{"formula": "NiAuSn4", "sg": "P4/mmm", "xc": "r2SCAN", "bulk modulus K [GPa]": 83}